A neutral Mg vacancy in MgY2Ga2 (P4/mbm) (30-atom cell) was studied in HSE, where its electronic DOS in a window of about ±0.4 eV centered on the Fermi energy equals 0.588 states/eV per atom.
A (100)-oriented surface of IrIn5 (I4/mcm) (7.1 Å film) was studied in BEEF-vdW (remark: doubtful: it includes the strain energy of another functional's geometry), where its surface energy σ equals 0.49 J m-2.